We ran ωB97M-V/SMD//B3LYP-D4 on the aqueous cleavage of the Ga-N bond of GaCl2(H2O)-NH2 (a cluster model of GaN) by OH⁻ (3 further explicit waters, etchant at 1 mol/L, hydrolysis) (remark: this method missed its lab check; includes the metal's uptake of water; the metal may hold too few waters) and found that its reactant-complex free energy at 25 °C, referenced to the free reactants is -31.3 kJ/mol, its Gibbs energy of activation Δ‡G from separated reactants (gallium–nitrogen bond cleavage, T = 25 °C) is -5.5 kJ/mol and its Gibbs free energy of the product complex relative to the separated reactants at 25 °C is -20.7 kJ/mol.